MnFe3Pd2Pt2 (P4mm), -1.2% uniaxial strain along [001] / DFT (PBE) / unit cell dimension a 2.768 Å / length of lattice vector c 14.74 Å / calculated density 12.13 g/cm^3 / average distance from each atom to its closest neighbor 2.680 Å / d<sub>min</sub>(Pd–first shell) 2.668 Å / longest Pd bond length in the first coordination shell 2.768 Å
TiMoCSn (Pmm2, orthorhombic) / r2SCAN+rVV10 / density of electronic states g(E) within roughly 0.2 eV on either side of the Fermi level 0.972 states/eV per atom
ZrCoP<sub>2</sub> (P4/nmm, tetragonal), uniaxial [001] strain of +1% / DFT (PBE) / mean lateral strain ε<sub>lat</sub> -0.264 %
ordered GeSSe<sub>0.25</sub>Te<sub>0.75</sub> (R3m, rhombohedral) / PET-MAD-S 1.6 (machine-learned potential) / lowest zone-center optical phonon frequency (negative if imaginary) 49.16 cm^-1
Sn<sub>3</sub>Cu<sub>2</sub>AuNi<sub>6</sub> (P-3m1, trigonal), (0001) plane strained biaxially by -1% / MACE-MPA-0 (machine-learned potential) / atomic volume 13.7 Å³ per atom
ordered In<sub>0.5</sub>Ga<sub>0.5</sub>S (R3m, rhombohedral), lattice parameters set to InGaSe<sub>2</sub> values / DFT-LDA / theoretical E<sub>gap</sub> 0.37 eV
ordered Ge<sub>0.875</sub>Sn<sub>0.125</sub> (Cm, monoclinic) / GFN1-xTB (tight binding) / atomic volume 25.2 Å³ per atom
Sc3Y2N5 (Immm) / MACE-MPA-0 (machine-learned potential) / lowest zone-center optical phonon frequency (negative if imaginary) 140.6 cm^-1
β-Sn3N4 (P63/m) / DFT (PBEsol) / theoretical E<sub>gap</sub> 0.26 eV [experiment: Sn3N4 (γ, spinel, Fd-3m): band gap 1.55 eV]
NbZrBa<sub>2</sub>O<sub>6</sub> (Fm-3m, cubic) / DFT (PBE) / calculated density 6.338 g/cm^3 / average distance from each atom to its closest neighbor 2.235 Å / unit cell dimension a 8.346 Å / shortest Nb–X distance (X any atom) 2.046 Å
CdGePCl (P3m1), on the lattice of CdSnPCl / optB88-vdW / density of electronic states g(E) within roughly 0.2 eV on either side of the Fermi level 0.282 states/eV per atom
Ba<sub>4</sub>OBr<sub>6</sub> (P6<sub>3</sub>mc, hexagonal), uniaxial [0001] strain of -0.75% / DFT (PBE) / mean lateral strain ε<sub>lat</sub> 0.207 %